First-principles data

LaFe4Sb12 (Im-3), wavelength: 633, thickness: 10; r²SCAN; minimum plasma energy over polarizations: 1.47 eV; ωp,mid/ωp,max (principal values): 1; power reflection coefficient at 633 nm: 57 %; plasmonic figure of merit −ε′/ε″ at 633 nm: 0.00; CIE 1976 lightness (L*): 80; a*: 2
Al1 Fe4 Ge1 (C2/m, no. 12), wavelength: 633, thickness: 10; r²SCAN; minimum plasma energy over polarizations: 4.97 eV; ωp,mid/ωp,max (principal values): 0.90; power reflection coefficient at 633 nm: 48 %; plasmonic figure of merit −ε′/ε″ at 633 nm: 0.00; CIE 1976 lightness (L*): 77; a*: -4
Y3Bi2Te (Immm), wavelength: 1550, thickness: 10; r²SCAN; minimum plasma energy over polarizations: 3.68 eV; ωp,mid/ωp,max (principal values): 0.98; transparency bandwidth above the lowest plasmon energy: 0.06 eV; power reflection coefficient at 1550 nm: 85 %; plasmonic figure of merit −ε′/ε″ at 1550 nm: 3.36; CIE 1976 lightness (L*): 67
Br1 Se4 Sn4 (I4/m, no. 87); r2SCAN+rVV10; minimum plasma energy over polarizations: 1.66 eV; ωp,mid/ωp,max (principal values): 0.35; solar absorptance αs (flat surface): 56 %; visible light transmittance of a film 10 nm thick: 22 %; plasmonic figure of merit −ε′/ε″ at 633 nm: 0.00; power reflection coefficient at 633 nm: 48 %
Pb3Sb8 (R-3m), wavelength: 633, thickness: 10; r²SCAN; minimum plasma energy over polarizations: 1.81 eV; ωp,mid/ωp,max (principal values): 1; power reflection coefficient at 633 nm: 83 %; plasmonic figure of merit −ε′/ε″ at 633 nm: 1.09; CIE 1976 lightness (L*): 93; a*: 0.00
Al1 Fe4 Si3 (P4/mmm, no. 123); r²SCAN; minimum plasma energy over polarizations: 4.42 eV; ωp,mid/ωp,max (principal values): 1; solar absorptance αs (flat surface): 53 %; visible light transmittance of a film 10 nm thick: 24 %; plasmonic figure of merit −ε′/ε″ at 633 nm: 0.00; power reflection coefficient at 633 nm: 44 %
K1 Nb2 O6 Sr1 (P4/mmm, no. 123); r2SCAN+rVV10; minimum plasma energy over polarizations: 3.80 eV; ωp,mid/ωp,max (principal values): 0.97; solar absorptance αs (flat surface): 51 %; visible light transmittance of a film 10 nm thick: 98 %; plasmonic figure of merit −ε′/ε″ at 633 nm: 0.00; power reflection coefficient at 633 nm: 2 %
Ta2NbWS8 (Imm2); r²SCAN; minimum plasma energy over polarizations: 0.46 eV; ωp,mid/ωp,max (principal values): 0.88; solar absorptance αs (flat surface): 69 %; visible light transmittance of a film 10 nm thick: 64 %; plasmonic figure of merit −ε′/ε″ at 633 nm: 0.00; power reflection coefficient at 633 nm: 26 %